Task: estimate the r2SCAN meta-GGA result for LiSb₃O₄Br₂ (space group Amm2, orthorhombic).
Answer: incompressibility 53 GPa

Q: What does GGA-PBEsol give for ZrAgIn (space group P6̄2m, hexagonal)?
A: The atomic volume is 19.8 Å3/atom.

Q: What does r2SCAN meta-GGA give for Am₂O₂BrCl (space group P4mm, tetragonal) (+3% (100) biaxial strain) (remark: doubtful)?
A: The DOS within ~0.2 eV of E_F is 0.638 states/eV per atom and the spin polarization around the Fermi energy is 100 %.

Task: estimate the r2SCAN meta-GGA result for MgSc₅Ni₃Ag₃ (space group Imm2, orthorhombic).
Answer: mass density 5.904 g cm⁻³, mean NN distance 2.756 Å, a-axis lattice constant 4.614 Å, unit-cell edge length b 13.93 Å, lattice parameter c 6.552 Å and average distance from the Ag site to its 14 nearest neighbors 3.025 Å

Task: estimate the GGA-PBEsol result for BaHSeI (space group P63mc) (on the lattice of BaHSI).
Answer: c11 25.44 GPa, c12 27.81 GPa, c13 16.04 GPa, c33 23.87 GPa and c44 10.98 GPa

Q: What does mBEEF give for RaAg2SiS4 (space group I222) (on the lattice of RaAg2SiSe4)?
A: The electron effective mass m* is 0.33 mₑ.

Task: estimate the r2SCAN meta-GGA result for Fe₆Co₂MnNi (space group I4mm, tetragonal) (I4mm site ordering, fraction of unlike pairs = 71%) (remark: doubtful: the cell isn't fully relaxed).
Answer: DOS within ~0.4 eV of E_F 0.665 states/eV per atom, spin polarization around the Fermi energy -45.66 %, highest spin moment of any atom 3.152 μB and E − E(P4mm order, 0% unlike pairs) 28.67 meV per atom

Q: What does GGA-PBEsol give for Ag₂Tl (space group Cmcm, orthorhombic)?
A: The DOS within ~0.2 eV of E_F is 0.271 states/eV per atom, the Voigt–Reuss–Hill shear modulus is 19.59 GPa, the Young's modulus (Voigt–Reuss–Hill average) is 53.67 GPa, the Hill-averaged Poisson ratio is 0.370, the isotropic aggregate V_P is 2.825 km s⁻¹ and the v_t (polycrystal) is 1.283 km s⁻¹.

Q: What does r2SCAN meta-GGA give for ZrWN₂ (space group P6̄, hexagonal) (-1% (0001) biaxial strain)?
A: The DOS within ~0.4 eV of E_F is 0.161 states/eV per atom, the strain energy per atom is 4.844 meV per atom and the avg. in-plane stress (+ = tension) is -6.315 GPa.

Task: estimate the r2SCAN meta-GGA result for In₂Ga₂GeO₈ (space group C2/m, monoclinic) (biaxially strained by -3% in the (001) plane, cell otherwise fixed) (remark: doubtful).
Answer: orientationally averaged effective hole mass (harmonic average) 4.168 mₑ

Q: What does GGA-PBEsol give for ZrCo5 (space group F-43m) (-2.4% uniaxial strain along [111])?
A: The magnetic moment is 1.07 μ_B/atom.

Task: estimate the GGA-PBEsol result for Y6As2SbBi3 (space group C2/m) (at 4 GPa).
Answer: atomic volume 26.3 Å3/atom

Task: estimate the MACE-MPA-0 (machine-learned potential) result for Ca₂MgHgBi₄ (space group I4̄m2, tetragonal).
Answer: Voigt–Reuss–Hill shear modulus 11.50 GPa, Young's modulus (Voigt–Reuss–Hill average) 31.07 GPa, c11 57.15 GPa, c12 30.26 GPa, c13 24.80 GPa and c33 43.79 GPa

Q: What does PET-OMat-S (machine-learned potential) give for Fe2PtAlC (space group P4/mmm)?
A: The c44 is 30.51 GPa, the Hill-averaged Poisson ratio is 0.336, the isotropic aggregate V_P is 5.175 km s⁻¹, the v_t (polycrystal) is 2.571 km s⁻¹ and the Θ_D (elastic) is 376.5 K.

Q: What does GGA-PBEsol give for V₄Mo₃Fe (space group P4/mmm, tetragonal)?
A: The atomic volume is 13.5 Å3/atom.

Task: estimate the r2SCAN meta-GGA result for Yb₄SiSe₃ (space group Fmmm, orthorhombic).
Answer: computed bandgap 0.00 eV

Q: What does r2SCAN meta-GGA give for ScTlSe2 (space group R-3m)?
A: The incompressibility is 48 GPa.

Task: estimate the r2SCAN meta-GGA result for ZnCoAl₄O₈ (space group F4̄3m, cubic).
Answer: orientationally averaged effective hole mass (harmonic average) 4.262 mₑ and highest spin moment of any atom 2.530 μB

Q: What does r2SCAN meta-GGA give for Ba₈Cd₃Cu₃Zn₂ (space group P1, triclinic)?
A: The mass density is 5.026 g cm⁻³, the mean NN distance is 2.957 Å, the a-axis lattice constant is 6.979 Å, the unit-cell edge length b is 6.996 Å, the lattice parameter c is 12.78 Å and the mean radius of the first coordination shell around the cadmium site is 2.793 Å.

Task: estimate the HSE06 hybrid DFT result for BaLaFeTaO₆ (space group I4̄, tetragonal).
Answer: highest spin moment of any atom 3.707 μB

Task: estimate the HISS result for SrEu₄Mg (space group P4/mmm, tetragonal) (fixed SrCa₄Mg cell).
Answer: computed bandgap 0.00 eV

Task: estimate the GGA-PBEsol result for BaSr₂AlO₄F (space group I4/mcm, tetragonal) (-0.8% (110) biaxial strain).
Answer: orientationally averaged effective hole mass (harmonic average) 1.812 mₑ, strain energy per atom 1.198 meV per atom and avg. in-plane stress (+ = tension) -1.673 GPa

Task: estimate the r2SCAN meta-GGA result for AgAu₃In (space group P1̄, triclinic) (remark: doubtful).
Answer: DOS within ~0.2 eV of E_F 0.273 states/eV per atom

Task: estimate the PBEsol+DMFT result for Pd3Co2In2 (space group C2/m) (-3% biaxial strain in the (100) plane).
Answer: maximum dynamically screened moment of a d shell in the paramagnetic state 1.141 μB, largest instantaneous d-shell moment m_inst 1.688 μB and effective mass enhancement 3.223